First-principles data

Task: estimate the HSE06 result for the V_Ge–V_Ge pair in zinc-blende Si0.5Ge0.5 (ordered arrangement of the alloy atoms) (remark: v_Ge–v_Ge(-2) can rearrange into a lower defect; a lower state of v_Ge–v_Ge(-2) may be missing; v_Ge(-3) can rearrange into a lower defect).
Answer: binding energy (positive if they attract) (Fermi level at the conduction band's bottom) 0.96 eV

Task: estimate the r2SCAN+U result for a (01-12)-oriented ilmenite-type MnGeO3 surface (top layer O, then O and Mn).
Answer: theoretical gap at face 2.42 eV

Q: What does HSE06 give for N on Si's site in alpha-Si3N4 [P31c] (site 6c at 0.08 0.51 0) (remark: further charges may be stable)?
A: The transition level above valence band (+1/0) is 1.22 eV, the transition level below conduction band (+1/0) is 4.92 eV, the transition level above valence band (0/-1) is 2.90 eV, the transition level below conduction band (0/-1) is 3.23 eV, the transition level above valence band (-1/-2) is 3.79 eV and the transition level below conduction band (-1/-2) is 2.35 eV.

Q: What does r2SCAN give for a disordered solid solution of Y1.25Er3.75Si3 [P63/mcm]?
A: The volume is 23.8 Å³/atom.